Relaxed structures from a DFT study of these cases:
- an N vacancy with added O near the interface of SiO2 on Si3N4
- an N vacancy near the interface of SiO2 on Si3N4

They can include metastable forms and reference structures, such as a clean host or a free molecule. Learned potentials proposed many of the starting structures, and made any amorphous part.

A periodic cell (H11N80O76Si97, charge +1), relaxed in r2SCAN:
264
Lattice="11.3 0 0 0 11.3 0 0.0291 0.0511 25.4063" pbc="T T T"
O 6.297 10.153 0.134
Si 6.867 8.633 0.236
N 1.789 6.471 0.331
Si 3.21 9.741 0.304
O 10.502 10.595 0.321
O 8.997 5.902 0.371
N 10.716 7.871 0.421
Si 9.63 2.258 0.684
O 4.985 5.934 0.791
N 4.182 8.374 0.807
O 11.085 2.95 0.931
N 1.67 9.273 0.87
Si 1.154 2.019 1.059
Si 6.118 4.812 1.082
N 3.771 11.157 1.087
N 8.301 3.106 1.286
Si 3.477 3.835 1.324
Si 5.506 10.923 1.279
Si 10.009 6.623 1.404
N 6.264 1.05 1.618
O 2.554 2.546 1.68
N 5.085 3.523 1.728
N 9.261 0.876 1.829
N 6.625 7.975 1.824
Si 10.617 11.131 1.883
N 11.204 5.514 1.997
Si 1.526 6.137 1.954
Si 7.774 1.604 2.074
N 0.674 0.888 2.222
N 2.718 4.973 2.336
N 7.106 5.294 2.43
Si 5.027 8.424 2.366
Si 1.301 9.197 2.567
Si 5.517 2.168 2.726
Si 8.034 3.903 2.795
N 5.203 10.062 2.798
Si 7.394 6.937 2.945
N 9.15 7.118 2.897
H 10.267 9.055 2.936
N 10.978 9.775 2.856
Si 3.754 11.026 2.882
N 1.477 7.548 3.07
N 7.076 2.558 3.414
Si 10.98 4.622 3.448
H 3.627 6.885 3.462
N 2.38 10.188 3.51
N 4.304 1.272 3.637
N 0.878 3.434 3.745
N 9.49 3.854 3.732
N 4.4 7.493 3.685
Si 0.706 1.704 3.828
Si 2.384 4.25 3.848
H 9.716 1.858 4.073
N 10.461 1.296 4.452
Si 9.658 6.727 4.53
N 11.161 6.003 4.642
N 6.827 7.39 4.582
N 2.416 5.675 4.738
Si 1.342 6.926 4.716
N 1.953 1.148 4.912
N 3.436 3.53 4.995
Si 3.521 1.866 5.104
N 8.44 5.558 5.118
Si 1.889 10.721 5.091
H 7.414 2.462 5.199
Si 5.243 7.215 5.15
Si 9.029 4.02 5.448
N 0.321 10.414 5.673
Si 10.275 0.317 5.775
Si 7.786 6.847 5.92
N 9.266 7.785 5.851
N 8.061 2.71 5.961
Si 3.313 4.991 5.957
N 4.87 5.673 6.024
N 1.852 7.706 6.214
N 3.069 10.15 6.241
H 10.863 4.992 6.345
N 8.913 10.69 6.278
H 5.556 10.68 6.418
N 10.181 4.302 6.644
N 5.064 8.28 6.558
N 4.172 1.539 6.692
Si 3.353 8.531 6.792
Si 9.288 9.089 6.891
Si 4.283 11.136 6.965
N 10.727 0.859 7.317
N 2.287 5.175 7.38
Si 5.795 5.279 7.432
N 7.009 6.56 7.404
Si 0.357 10.648 7.373
Si 7.463 2.497 7.548
N 6.059 3.549 7.657
Si 1.835 6.798 7.736
Si 7.977 10.903 7.748
Si 6.331 8.14 7.848
N 7.696 9.17 7.761
N 6.792 0.873 7.934
N 10.756 9.298 7.957
Si 4.671 2.556 8.088
N 1.629 0.215 8.153
Si 10.25 3.809 8.233
N 0.584 3.168 8.278
N 3.165 7.702 8.332
Si 0.529 1.504 8.403
N 8.925 2.73 8.505
Si 1.958 4.069 8.63
N 4.218 10.844 8.703
N 3.261 3.091 8.892
N 4.908 5.553 8.856
N 0.586 6.953 8.951
Si 5.654 0.38 9.248
N 8.865 11.178 9.203
Si 0.242 8.61 9.289
Si 4.303 7.029 9.438
Si 2.597 10.972 9.433
N 5.629 8.161 9.473
Si 9.406 1.477 9.576
N 10.208 4.876 9.592
H 5.292 5.001 9.615
N 5.095 1.869 9.722
N 1.69 9.55 9.875
N 11.085 1.284 9.971
H 9.408 4.731 10.191
N 1.705 4.832 10.178
Si 0.247 5.736 10.197
Si 3.563 2.299 10.421
N 6.447 10.689 10.364
N 2.414 0.989 10.686
Si 8.029 11.23 10.681
Si 5.917 9.144 10.847
N 10.888 8.687 10.891
N 8.432 1.62 10.977
N 3.865 6.504 11.037
H 8.788 7.012 10.994
Si 0.649 0.886 11.369
Si 2.929 5.028 11.353
Si 1.167 9.229 11.465
N 3.652 3.476 11.724
Si 9.975 7.501 11.691
N 11.16 6.254 11.864
O 7.161 8.701 11.856
N 4.543 9.166 11.937
N 8.74 10.817 12.214
Si 3.781 7.644 12.315
N 0.899 10.688 12.273
N 2.047 8.039 12.413
Si 9.097 1.233 12.478
N 10.787 1.653 12.597
O 2.241 5.431 12.79
O 5.593 4.728 12.937
Si 1.167 6.628 12.94
Si 8.051 9.516 12.949
O 5.909 11.207 13.005
N 9.416 8.263 13.238
Si 4.499 3.538 13.265
Si 4.61 10.251 13.308
O 3.22 11.047 13.538
O 8.01 1.65 13.632
O 5.398 2.267 13.635
H 10.195 8.817 13.611
N 4.66 7.051 13.758
Si 1.641 10.747 13.801
Si 6.493 1.158 13.925
Si 5.962 5.921 13.949
O 7.453 6.67 13.948
Si 0.113 1.939 14.141
O 1.188 3.131 14.217
O 0.772 6.909 14.5
O 0.917 0.612 14.605
O 3.595 3.757 14.634
Si 8.359 7.825 14.642
N 7.621 9.387 14.627
O 1.345 9.444 14.686
N 4.918 9.557 14.862
O 10.254 2.211 15.214
Si 4.523 7.944 15.229
O 6.463 0.486 15.399
Si 2.251 3.293 15.449
O 6.127 5.141 15.367
Si 1.481 8.04 15.461
Si 6.345 10.17 15.608
O 3.03 7.712 15.767
O 9.235 7.694 15.957
O 2.424 1.858 16.242
O 5.623 7.414 16.327
O 1.562 4.367 16.499
Si 6.295 5.973 16.745
Si 10.262 1.968 16.812
O 10.487 5.701 16.856
O 0.812 8.187 16.909
O 0.086 0.894 17.225
O 8.757 1.56 17.152
O 6.22 9.958 17.215
O 7.812 6.13 17.303
Si 9.33 6.732 17.281
Si 1.694 0.857 17.363
Si 0.245 4.628 17.457
O 1.98 10.531 17.467
O 10.667 3.294 17.612
O 5.454 5.164 17.811
Si 1.227 9.22 18.117
O 4.677 2.791 18.36
Si 7.979 1.8 18.542
O 7.275 3.263 18.567
Si 5.856 10.766 18.597
O 4.393 0.151 18.707
O 6.84 0.711 18.684
O 2.26 1.537 18.724
O 9.685 7.475 18.677
O 11.099 9.68 18.734
Si 5.792 3.902 18.759
O 0.604 5.128 18.93
Si 3.83 1.625 19.116
O 2.104 8.369 19.204
Si 9.991 8.828 19.56
O 9.055 1.504 19.698
O 8.566 9.551 19.757
O 6.046 9.829 19.906
O 5.74 4.577 20.214
O 3.842 6.532 20.226
Si 0.751 4.965 20.535
Si 2.521 7.451 20.504
O 3.93 2.086 20.659
O 1.85 3.791 20.717
Si 7.376 9.827 20.846
O 1.33 6.43 20.975
Si 4.838 5.582 21.112
O 10.616 8.73 21.06
Si 8.973 0.985 21.234
O 10.659 4.535 21.303
Si 3.136 3.212 21.512
O 7.67 11.315 21.47
O 10.246 0.054 21.58
O 2.903 8.458 21.723
O 8.956 2.398 22.03
O 3.988 4.511 21.989
O 5.799 6.511 21.991
O 7.269 8.696 21.996
Si 10.848 9.959 22.133
O 1.127 10.266 22.35
Si 10.039 3.536 22.47
O 2.65 2.418 22.805
Si 6.814 7.394 22.88
O 11.277 2.656 22.999
Si 2.196 9.212 22.959
O 8.1 6.486 23.281
O 10.13 9.474 23.491
Si 1.403 2.912 23.677
O 9.325 4.315 23.703
O 1.451 4.597 23.731
O 1.274 8.153 23.78
O 3.67 6.543 23.992
O 3.222 9.838 24.058
Si 8.328 5.359 24.44
N 6.106 7.79 24.388
Si 2.533 5.496 24.566
H 9.532 1.814 24.723
O 1.504 1.861 24.909
O 6.909 4.772 25.017
Si 4.694 7.172 25.125
Si 9.958 9.276 25.082
O 3.35 4.235 25.18
O 8.439 8.891 25.343
Si 1.072 7.994 25.372

A periodic cell (H11N80O76Si97, net moment 1 μB), relaxed in r2SCAN:
264
Lattice="11.3 0 0 0 11.3 0 0.0291 0.0511 25.4063" pbc="T T T"
O 6.304 10.156 0.126
Si 6.872 8.636 0.23
N 1.796 6.478 0.327
Si 3.214 9.744 0.298
O 10.509 10.599 0.31
O 9.013 5.901 0.358
N 10.719 7.877 0.414
Si 9.637 2.265 0.673
O 4.996 5.938 0.778
N 4.189 8.378 0.802
O 11.091 2.958 0.922
N 1.676 9.277 0.866
Si 1.16 2.026 1.044
Si 6.13 4.817 1.07
N 3.778 11.16 1.079
N 8.308 3.112 1.275
Si 3.485 3.841 1.312
Si 5.513 10.927 1.271
Si 10.015 6.628 1.4
N 6.272 1.054 1.605
O 2.563 2.549 1.66
N 5.095 3.528 1.712
N 9.268 0.881 1.814
N 6.632 7.977 1.818
Si 10.626 11.137 1.872
N 11.212 5.52 1.992
Si 1.535 6.142 1.951
Si 7.781 1.61 2.062
N 0.683 0.894 2.206
N 2.725 4.975 2.326
N 7.115 5.299 2.42
Si 5.034 8.428 2.364
Si 1.31 9.201 2.566
Si 5.524 2.172 2.715
Si 8.043 3.909 2.787
N 10.986 9.781 2.845
N 5.212 10.068 2.789
Si 7.4 6.941 2.946
N 9.156 7.121 2.892
H 10.274 9.064 2.938
Si 3.762 11.032 2.876
N 1.487 7.552 3.065
N 7.083 2.563 3.4
Si 10.988 4.628 3.446
H 3.628 6.904 3.471
N 2.39 10.193 3.503
N 4.314 1.278 3.625
N 0.887 3.437 3.734
N 9.496 3.861 3.724
N 4.412 7.501 3.686
Si 0.716 1.706 3.821
Si 2.394 4.252 3.841
H 9.726 1.86 4.077
N 10.473 1.289 4.441
Si 9.663 6.732 4.533
N 11.169 6.01 4.634
N 6.834 7.394 4.579
N 2.426 5.676 4.728
Si 1.354 6.929 4.717
N 1.966 1.151 4.899
N 3.451 3.533 4.981
Si 3.534 1.87 5.102
N 8.444 5.565 5.116
Si 1.903 10.723 5.091
H 7.405 2.473 5.198
Si 5.252 7.225 5.16
Si 9.031 4.025 5.442
N 0.338 10.411 5.666
Si 10.294 0.312 5.771
N 9.272 7.789 5.848
Si 7.791 6.855 5.926
N 8.058 2.72 5.952
Si 3.326 4.994 5.953
N 4.881 5.679 6.025
N 1.868 7.706 6.207
N 3.084 10.154 6.234
H 10.878 4.983 6.333
N 8.925 10.691 6.265
H 5.561 10.685 6.424
N 10.196 4.291 6.624
N 5.076 8.288 6.562
N 4.183 1.543 6.685
Si 3.365 8.534 6.796
Si 9.299 9.093 6.893
Si 4.29 11.14 6.975
N 10.754 0.857 7.303
N 2.309 5.171 7.371
Si 5.797 5.29 7.448
N 7.013 6.569 7.41
Si 0.372 10.642 7.375
Si 7.471 2.502 7.546
N 6.066 3.559 7.658
Si 1.849 6.794 7.734
Si 7.988 10.912 7.739
N 7.702 9.177 7.75
N 6.802 0.88 7.922
Si 6.337 8.152 7.875
N 10.768 9.289 7.942
Si 4.682 2.556 8.093
N 1.643 0.203 8.161
N 0.605 3.164 8.248
Si 10.269 3.8 8.218
N 3.176 7.705 8.327
Si 0.548 1.501 8.402
N 8.938 2.727 8.486
Si 1.974 4.065 8.627
N 4.228 10.85 8.708
N 3.269 3.076 8.889
N 4.913 5.57 8.873
N 0.595 6.939 8.924
N 8.893 11.183 9.173
Si 5.675 0.383 9.252
Si 0.236 8.589 9.287
Si 4.303 7.049 9.462
N 5.626 8.182 9.497
Si 2.602 10.956 9.454
Si 9.418 1.483 9.571
N 10.227 4.864 9.564
H 5.297 5.016 9.632
N 5.111 1.871 9.718
N 1.683 9.539 9.884
N 11.098 1.298 9.962
H 9.408 4.766 10.147
N 1.725 4.827 10.164
Si 0.257 5.729 10.191
N 6.479 10.689 10.347
Si 3.579 2.294 10.429
N 2.424 0.981 10.702
Si 8.086 11.195 10.67
N 10.871 8.642 10.863
Si 5.851 9.187 10.894
N 8.445 1.605 10.966
H 8.761 7.002 11.035
N 3.837 6.543 11.051
Si 0.652 0.892 11.375
Si 2.943 5.035 11.354
Si 1.116 9.211 11.465
N 3.698 3.486 11.711
Si 9.949 7.494 11.744
N 11.159 6.22 11.827
N 4.431 9.253 11.923
O 7.048 8.797 11.969
N 0.804 10.684 12.247
N 8.837 10.777 12.189
Si 3.72 7.709 12.328
Si 9.151 1.21 12.45
N 1.972 8.029 12.447
N 10.813 1.698 12.574
O 2.238 5.4 12.782
Si 1.133 6.573 12.939
O 5.587 4.783 12.968
Si 7.634 9.927 13.013
O 6.429 11.127 13.04
Si 4.569 3.522 13.246
N 9.573 8.121 13.292
Si 4.358 10.403 13.346
O 5.524 2.236 13.481
H 10.295 8.76 13.624
O 8.177 1.706 13.677
N 4.596 7.122 13.766
Si 6.654 1.203 13.936
Si 5.93 6.025 13.949
O 2.831 10.509 13.919
Si 1.248 10.579 13.884
O 7.388 6.794 13.952
Si 0.092 1.954 14.14
O 1.298 3.014 14.129
O 0.796 6.731 14.532
Si 8.425 7.923 14.542
O 3.668 3.654 14.638
O 0.666 0.535 14.671
O 0.65 9.296 14.67
N 7.692 9.484 14.674
N 4.989 9.659 14.827
Si 4.455 8.09 15.198
O 10.329 2.41 15.258
O 6.487 0.586 15.426
Si 2.28 3.227 15.41
O 6.073 5.248 15.373
Si 1.295 8.008 15.423
O 2.896 8.05 15.587
Si 6.387 10.244 15.603
O 9.188 7.713 15.947
O 2.415 1.784 16.2
O 1.508 4.29 16.438
O 5.421 7.477 16.384
Si 10.273 2.022 16.828
Si 6.197 6.076 16.751
O 10.398 5.667 16.863
O 0.806 8.064 16.958
O 8.758 1.597 17.124
O 0.062 0.911 17.239
Si 9.26 6.753 17.247
O 6.253 10.003 17.211
Si 1.671 0.82 17.334
O 7.711 6.225 17.33
Si 0.216 4.63 17.428
O 1.932 10.489 17.417
O 10.663 3.298 17.718
O 5.395 5.194 17.804
Si 1.213 9.172 18.093
O 4.66 2.804 18.336
Si 7.972 1.833 18.51
O 7.261 3.294 18.523
Si 5.864 10.793 18.58
O 4.39 0.157 18.681
O 6.829 0.752 18.693
O 2.251 1.509 18.689
Si 5.775 3.926 18.719
O 9.653 7.465 18.666
O 11.094 9.653 18.719
O 0.652 5.174 18.877
Si 3.818 1.627 19.079
O 2.117 8.383 19.208
Si 9.973 8.812 19.535
O 9.045 1.528 19.674
O 8.562 9.564 19.746
O 6.041 9.859 19.898
O 5.742 4.576 20.194
O 3.855 6.543 20.221
Si 0.758 4.981 20.482
Si 2.529 7.457 20.495
O 3.913 2.085 20.628
O 1.848 3.799 20.682
Si 7.373 9.843 20.829
O 1.338 6.433 20.962
O 10.596 8.727 21.046
Si 4.847 5.581 21.094
Si 8.975 0.997 21.203
O 10.666 4.543 21.255
Si 3.131 3.217 21.478
O 7.676 11.327 21.462
O 10.247 0.062 21.555
O 2.909 8.455 21.725
O 8.965 2.409 22.007
O 3.986 4.511 21.966
O 5.809 6.5 21.988
O 7.257 8.708 21.982
Si 10.839 9.96 22.108
O 1.121 10.26 22.333
Si 10.045 3.554 22.431
O 2.647 2.432 22.78
Si 6.814 7.404 22.866
Si 2.192 9.214 22.95
O 11.281 2.677 22.976
O 8.109 6.509 23.275
O 10.128 9.485 23.478
Si 1.405 2.927 23.657
O 9.332 4.336 23.665
O 1.455 4.61 23.723
O 1.272 8.158 23.777
O 3.675 6.552 23.985
O 3.216 9.844 24.051
Si 8.341 5.372 24.423
N 6.11 7.797 24.379
Si 2.538 5.506 24.558
H 9.54 1.83 24.709
O 1.504 1.877 24.89
O 6.923 4.782 25.003
Si 4.7 7.178 25.118
Si 9.963 9.281 25.069
O 3.357 4.244 25.169
O 8.444 8.895 25.336
Si 1.075 7.999 25.369

A periodic cell (H11N80O76Si97, net moment 1 μB), relaxed in r2SCAN:
264
Lattice="11.3 0 0 0 11.3 0 0.0291 0.0511 25.4063" pbc="T T T"
O 6.303 10.147 0.13
Si 6.875 8.627 0.233
N 1.796 6.471 0.332
Si 3.217 9.733 0.3
O 10.508 10.592 0.312
O 9 5.901 0.366
N 10.721 7.866 0.416
Si 9.633 2.255 0.674
O 4.994 5.928 0.783
N 4.189 8.368 0.805
O 11.087 2.948 0.921
N 1.676 9.27 0.864
Si 1.157 2.017 1.049
Si 6.125 4.804 1.075
N 3.777 11.15 1.081
N 8.306 3.102 1.278
Si 3.48 3.833 1.318
Si 5.511 10.917 1.274
Si 10.012 6.621 1.403
N 6.268 1.046 1.608
O 2.558 2.541 1.667
N 5.089 3.518 1.718
N 9.263 0.87 1.814
N 6.632 7.97 1.819
Si 10.622 11.129 1.874
N 11.207 5.511 1.993
Si 1.53 6.135 1.955
Si 7.777 1.6 2.065
N 0.678 0.885 2.21
N 2.72 4.968 2.33
N 7.111 5.288 2.422
Si 5.033 8.419 2.365
Si 1.306 9.195 2.564
Si 5.521 2.163 2.719
Si 8.04 3.899 2.789
N 10.983 9.773 2.845
N 5.208 10.059 2.793
Si 7.395 6.93 2.945
N 9.152 7.114 2.892
H 10.271 9.055 2.937
Si 3.759 11.023 2.879
N 1.479 7.546 3.066
N 7.08 2.553 3.403
Si 10.982 4.622 3.448
H 3.618 6.894 3.456
N 2.384 10.186 3.504
N 4.309 1.27 3.629
N 0.881 3.432 3.735
N 9.492 3.851 3.726
N 4.404 7.486 3.676
Si 0.709 1.701 3.822
Si 2.386 4.248 3.845
H 9.723 1.872 4.076
N 10.462 1.29 4.437
Si 9.658 6.726 4.532
N 11.162 6.003 4.636
N 6.821 7.378 4.574
N 2.417 5.674 4.728
Si 1.344 6.926 4.72
N 1.959 1.146 4.897
N 3.436 3.529 4.989
Si 3.525 1.866 5.102
N 8.442 5.556 5.111
Si 1.892 10.719 5.09
H 7.402 2.463 5.201
Si 5.236 7.209 5.151
Si 9.026 4.017 5.445
N 0.323 10.418 5.661
Si 10.277 0.319 5.771
N 9.258 7.786 5.84
Si 7.781 6.843 5.917
N 8.053 2.712 5.956
Si 3.304 4.992 5.961
N 4.862 5.671 6.027
N 1.852 7.707 6.208
N 3.07 10.148 6.234
H 10.868 4.975 6.346
N 8.91 10.696 6.261
H 5.55 10.68 6.417
N 5.06 8.28 6.543
N 10.185 4.281 6.631
N 4.174 1.539 6.682
Si 3.352 8.527 6.798
Si 9.284 9.095 6.88
Si 4.278 11.136 6.968
N 10.734 0.864 7.304
N 2.273 5.178 7.37
Si 5.78 5.283 7.448
N 7.002 6.557 7.395
Si 0.358 10.65 7.368
Si 7.459 2.497 7.548
N 6.054 3.553 7.653
Si 1.825 6.803 7.743
N 7.689 9.173 7.737
Si 7.974 10.907 7.738
Si 6.325 8.14 7.838
N 6.79 0.877 7.921
N 10.747 9.3 7.931
N 1.633 0.219 8.14
Si 4.665 2.56 8.086
Si 10.248 3.799 8.23
N 0.583 3.168 8.275
N 3.164 7.699 8.331
Si 0.532 1.504 8.404
N 8.92 2.721 8.501
Si 1.951 4.079 8.635
N 4.213 10.849 8.699
N 3.253 3.093 8.876
N 4.893 5.556 8.872
N 0.566 6.961 8.93
Si 5.653 0.388 9.241
N 8.876 11.174 9.182
Si 0.211 8.614 9.283
N 5.627 8.153 9.443
Si 2.586 10.969 9.438
Si 4.288 7.033 9.476
Si 9.404 1.475 9.582
N 10.206 4.869 9.567
H 5.264 4.99 9.628
N 5.089 1.875 9.712
N 1.655 9.564 9.859
N 11.083 1.28 9.969
H 9.358 4.837 10.115
N 1.703 4.853 10.165
Si 0.229 5.748 10.193
N 6.459 10.688 10.33
Si 3.554 2.312 10.415
N 2.405 1.001 10.675
Si 8.05 11.191 10.666
Si 5.86 9.158 10.805
N 10.847 8.698 10.863
N 8.434 1.587 10.98
H 8.742 7.058 11.035
N 3.852 6.541 11.08
Si 0.643 0.87 11.373
Si 2.921 5.066 11.362
Si 1.121 9.214 11.451
N 3.663 3.503 11.699
Si 9.936 7.54 11.742
N 11.11 6.241 11.825
N 4.457 9.227 11.804
O 7.006 8.74 11.929
N 8.659 10.768 12.239
N 1.951 7.99 12.337
N 0.923 10.682 12.275
Si 3.736 7.729 12.398
Si 9.062 1.178 12.492
N 10.756 1.603 12.604
O 2.19 5.407 12.788
Si 1.104 6.606 12.915
O 5.679 4.645 12.968
Si 7.465 9.873 13.012
O 6.084 10.969 13.101
Si 4.531 3.496 13.225
N 9.588 8.188 13.297
Si 4.35 9.956 13.407
O 5.332 2.107 13.472
H 10.192 8.977 13.509
O 3.229 11.13 13.596
O 7.978 1.608 13.661
N 4.734 7.005 13.753
Si 1.651 10.734 13.815
Si 6.06 5.904 13.924
O 7.509 6.711 13.904
Si 6.463 1.1 13.953
Si 0.096 1.891 14.139
O 1.206 3.056 14.176
O 0.792 6.862 14.502
Si 8.438 7.916 14.533
O 0.861 0.553 14.639
O 3.631 3.695 14.606
O 1.415 9.41 14.682
N 7.582 9.425 14.662
N 4.893 9.532 14.995
O 10.243 2.208 15.209
Si 4.523 7.881 15.228
O 6.251 5.127 15.349
Si 2.263 3.259 15.404
Si 1.509 7.993 15.44
O 6.37 0.499 15.452
Si 6.323 10.16 15.686
O 3.036 7.599 15.783
O 9.153 7.758 15.968
O 2.445 1.838 16.221
O 5.625 7.373 16.35
O 1.537 4.325 16.448
Si 6.348 5.96 16.729
Si 10.247 1.984 16.808
O 10.514 5.766 16.824
O 0.831 8.195 16.889
O 8.757 1.524 17.166
Si 9.327 6.777 17.244
O 0.098 0.953 17.255
O 6.264 9.962 17.297
Si 1.706 0.872 17.353
Si 0.227 4.644 17.402
O 7.841 6.109 17.352
O 1.981 10.549 17.459
O 10.589 3.348 17.571
O 5.485 5.122 17.768
Si 1.232 9.229 18.086
O 4.715 2.77 18.365
Si 7.998 1.789 18.561
O 7.31 3.257 18.589
O 2.283 1.552 18.712
Si 5.823 3.895 18.744
O 9.7 7.495 18.663
O 11.111 9.697 18.721
Si 5.87 10.77 18.656
O 4.399 0.139 18.751
O 6.843 0.724 18.764
O 0.619 5.099 18.89
Si 3.847 1.625 19.119
O 2.111 8.389 19.19
Si 10.004 8.839 19.541
O 9.09 1.494 19.707
O 8.582 9.567 19.773
O 6.054 9.84 19.973
O 5.752 4.59 20.195
O 3.851 6.543 20.201
Si 0.754 4.964 20.494
Si 2.524 7.457 20.473
O 3.937 2.097 20.662
O 1.852 3.794 20.713
O 1.332 6.43 20.931
Si 7.405 9.833 20.874
O 10.637 8.742 21.046
Si 4.849 5.596 21.084
Si 9.001 0.988 21.243
O 10.666 4.542 21.281
Si 3.145 3.228 21.502
O 7.706 11.316 21.508
O 10.279 0.067 21.597
O 2.906 8.443 21.714
O 8.969 2.407 22.029
O 3.996 4.531 21.97
O 5.804 6.528 21.973
O 7.306 8.697 22.022
Si 10.867 9.958 22.127
O 1.146 10.262 22.356
Si 10.054 3.547 22.454
O 2.671 2.442 22.807
Si 6.823 7.391 22.876
O 11.293 2.666 22.981
Si 2.208 9.197 22.953
O 8.102 6.472 23.275
O 10.145 9.465 23.483
Si 1.413 2.923 23.669
O 9.347 4.32 23.698
O 1.452 4.607 23.732
O 1.283 8.142 23.776
O 3.677 6.544 23.991
O 3.235 9.822 24.053
Si 8.338 5.352 24.436
N 6.115 7.782 24.386
Si 2.538 5.5 24.564
H 9.537 1.815 24.711
O 1.506 1.865 24.897
O 6.918 4.762 25.01
Si 4.702 7.169 25.123
Si 9.966 9.271 25.073
O 3.355 4.236 25.174
O 8.445 8.889 25.332
Si 1.077 7.99 25.369
